First-principles data

compound, symmetry, case, theory, result
Y5SiSe4(100) surface, No. 87, 4.5 Å film, GGA-PBEsol, density of states within about 0.2 eV of the Fermi level 0.527 states/eV per atom
TiRh3, P63/mmc, "(0001) surface, 10.8 Å film", GGA-PBEsol, surface energy 2.40 J/m²